Q: What does WC give for InGaS2 (C2/c) (remark: without LO-TO splitting)?
A: The highest zone-center phonon is 386 cm⁻¹.